{"formula": "AlCl3/Ru(0001) adsorption system", "xc": "rev-vdW-DF2", "remark": "some starts fell apart, so it may be short-lived", "ΔE_ZPE,ads [eV]": 0.01, "net QTAIM charge on the adsorbate [e]": 0.05, "adsorbate-induced work function change, one adsorbate per 1.02 nm² [eV]": 0.47, "highest harmonic wavenumber of the adsorbate [cm^-1]": 511}
{"formula": "[In(NH3)4(H2O)2]^3+ + NH3 <=> [In(NH3)5(H2O)]^3+ + H2O (aqueous)", "xc": "LC-ωPBE-D3(BJ)/SMD//B3LYP-D4 with no outer waters", "remark": "the same calculation in ωB97M-V/SMD missed its lab check; the method's mean absolute error on like measurements is 8.8 log units", "common logarithm of the equilibrium binding constant at 25 °C": 4.8}
{"formula": "Si", "sg": "Fd-3m", "case": "stretched along [210], otherwise unconstrained", "xc": "r2SCAN", "σ_true at 1% tensile strain [GPa]": 1.57, "σ_true at 2.5% tensile strain [GPa]": 3.89, "σ_true at 5% tensile strain [GPa]": 7.60, "σ_true at 7.5% tensile strain [GPa]": 11.1, "σ_true at 10% tensile strain [GPa]": 14.1, "σ_true at 12.5% tensile strain [GPa]": 16.8}
{"formula": "the gas-phase reaction ZnMe(CF3) → ZnMe + CF3", "xc": "ωB97M-V//PBE0-D3(BJ) in PySCF", "remark": "this method missed its lab check", "bond strength as the dissociation enthalpy at T = 298 K [kJ mol⁻¹]": 313.5}
{"formula": "amorphous In-Ga-Zn oxide (In:Ga:Zn = 4:2:3)", "case": "O atom (bonded to 1 Ga and 2 Zn; 2.89 Å from the defect) at interstitial H (charge -1; as a hydroxyl; nearest metals Zn at 2.3 Å, Ga at 2.5 Å, Zn at 2.6 Å, In at 2.8 Å and Zn at 2.9 Å)", "xc": "r2SCAN", "remark": "not checked against measurements; a learned potential made the glass; it may ionize in a larger cell; metals trap two of the electrons, and in HSE06 such forms are almost never as stable as charge +1; includes a lasting rearrangement of the glass; without the cell's charged background, about 0.2 eV higher per unit of positive charge; with the core hole its sign may differ", "O 1s binding energy shift without final-state effects, relative to the O average in the defect-free film [eV]": -0.88, "change in the atom's initial-state O 1s binding energy on introducing the defect [eV]": -0.50}
{"formula": "amorphous ternary oxide containing gallium and zinc in a mole ratio of 1 to 2", "case": "O atom (bonded to 2 Ga and 1 Zn; 3.58 Å from the defect) at interstitial H (charge -1; as H on metal; nearest metals Ga at 1.5 Å, Zn at 2.2 Å, Zn at 2.3 Å, Zn at 2.9 Å and Zn at 3.4 Å)", "xc": "HSE06 on r2SCAN geometries", "remark": "such values missed their lab check; a learned potential made the glass; usually not the lowest form at this charge", "C_Q(¹⁷O) [MHz]": 5.31}
{"formula": "hydroxylated α-Al2O3(0001), with 15.3 bridging OH per nm²", "case": "reaction O-H* + (O)2MoF4* → (O)3MoF3* + HF (later ligand exchange; following O-H* + MoF6 → O-MoF5* + HF and then O-H* + O-MoF5* → (O)2MoF4* + HF; the grafted Mo is bonded to two O and one OH of the surface), 1.37 nm² cell", "xc": "HSE06-D3(BJ)//r2SCAN+rVV10", "remark": "not checked against measurements", "reaction energy ΔEr to the isolated products [eV]": 0.82, "reaction energy to separated products at the most favorable site found [eV]": -0.11, "ΔEr to the adsorbed product state, prior to desorption [eV]": 0.25, "ΔE_des of the gaseous product [eV]": 0.57}
{"formula": "amorphous SiO2 with 4.1 OH per nm²", "case": "band of the scissor of CH2 bonded to two C (mixed with the antisymmetric deformation of CH3 bonded to C; one mode per cell) at the reacting site after the step O-H* + Si(nPr)Cl3 → O-Si(nPr)Cl2* + HCl, 1.5 nm² cell", "xc": "rev-vdW-DF2", "remark": "not checked against measurements; one small patch, and a learned potential made the glass; the product may have lower forms", "IR intensity per cell from the dynamic dipole normal to the surface [km/mol]": 0.3}
{"formula": "gas-phase reaction SiI3OCH3 → SiHI3 + HCHO", "xc": "ωB97M(2)//PBE0-D3(BJ)", "remark": "the same calculation in ωB97M-V missed its lab check on main-group barriers", "activation enthalpy of an individual reaction step at 298 K [kJ mol⁻¹]": 327.1}
{"formula": "dissociative electron ionisation of an isolated PtBr(CO)2 molecule giving neutral Pt(CO)2, Br⁺ and 2 outgoing electrons", "xc": "ωB97M-V//ωB97X-D3(BJ)", "remark": "not checked against measurements", "minimum energy thermochemically required for the reaction at 0 K [eV]": 13.32}
{"formula": "ordered Hf0.5Zr0.5O2", "sg": "Pc", "case": "Mn incorporated on the Hf sublattice, M_tot = 4 μ_B at q = -1, M_tot = 5 μ_B at q = -2", "xc": "r2SCAN", "generalised configuration coordinate offset ΔQ between the -1 and -2 charge states [amu^½ Å]": 2.65, "largest shift in atomic position between the relaxed -1 and -2 charge states [Å]": 0.19}
{"formula": "3-layer stack of BN in Ab Bc Ab stacking", "case": "stacking sequence read from the bottom up, capital letters denote anions", "xc": "r2SCAN+rVV10", "separation of the closest atomic planes of layers 1 and 2 (numbered bottom to top) [Å]": 3.280, "separation of the closest atomic planes of layers 2 and 3 (numbered bottom to top) [Å]": 3.280}